- SrCa5Ga4As8 in C2: GGA-PBEsol mean atomic volume 24 Å^3/atom
- ordered In₀.₂Al₀.₈Sb₀.₆As₀.₄ in #119: HSE mean atomic volume 28 Å^3/atom